Calculated properties

MnTiN2 (P2/c) by r²SCAN -> volume 10.0 A^3/atom
GaBO3 (P6322), (10-12) surface by r²SCAN -> ionisation energy 7.37 eV
SrCa(SO4)2 (Amm2) by r2SCAN+rVV10 -> volume 13.4 A^3/atom
orthorhombic Y2Os3Si5 (Pnnm, #58) by r²SCAN -> formation enthalpy -0.79 eV per atom